DFT results

AlH₂(acac)* → AlH(acac)* + H* step on the (110) facet of Mo, acac: acetylacetonate by harmonic transition-state theory on RPBE//rev-vdW-DF2 → log10 of the forward rate constant in s⁻¹ at 200 °C 12.9, log10 of the forward rate constant in s⁻¹ at 300 °C 13.0, log10 of the forward rate constant in s⁻¹ at 400 °C 13.0, log10 of the backward rate constant in site⁻¹ s⁻¹ at 300 °C and unit coverages 11.0, log10 of the reaction probability per gas-surface collision at 300 °C 0.0
the reaction Ru(C2H5)Cp(CO)2* → Ru(cyclo[CCHCHCHCH])(C2H5)(CO)2* + H* on Ru(10-15) precovered with 4.1 C2H5 per nm², 1.69 nm² cell by harmonic transition-state theory on RPBE//rev-vdW-DF2 (remark: the barrier may be far too high, as the path may not begin at the reactant's lowest pose; may be too fast, as any rise to the separated fragments isn't counted; the reactant is unbound in this method, so this means little) → log10 of the forward rate constant in s⁻¹ at 200 °C -2.8, log10 of the forward rate constant in s⁻¹ at 300 °C 0.0, log10 of the forward rate constant in s⁻¹ at 400 °C 1.9
H elimination from adsorbed Ir(hfac)(CO)₂, Ir(hfac)(CO)₂* → Ir(CF₃C(O)CC(CF₃)O)(CO)₂* + H*, on Ir(111) at a NH precoverage of 5.6 nm⁻², 1.61 nm² cell, hfac: hexafluoroacetylacetonate by harmonic transition-state theory on optB88-vdW//rev-vdW-DF2 (remark: the same calculation in rev-vdW-DF2 missed its lab check on clean surfaces' barriers; the layer rearranges into a lower form than its reference; the layer has a lower arrangement that the search missed; the barrier may be too high, as the path starts above the reactants' lowest state; counts from the reactant's rearranged layer; the top may be too high, as its layer is in a higher form than the reactant's; the search may have missed a lower arrangement of the layer; may be too fast, as any rise to the separated fragments isn't counted) → log10 of the forward rate constant in s⁻¹ at 200 °C -8.3, log10 of the forward rate constant in s⁻¹ at 300 °C -4.6, log10 of the forward rate constant in s⁻¹ at 400 °C -2.0